Calculated properties

At the HSE06 level, Pd on Sn's site in rutile SnO2 (P42/mnm) (charge +1, spin 1/2, about C2v symmetry, nucleus: Sn with 6 O at 2.02 to 2.27 Å, 2.27 Å from the atom with the most spin, mean of 2 alike) (remark: the isotropic part lacks core polarization) shows an a_iso(¹¹⁹Sn) of 67.0 MHz and an axial component b of the tin-119 hyperfine tensor (A∥ = A_iso + 2b) of 4.18 MHz.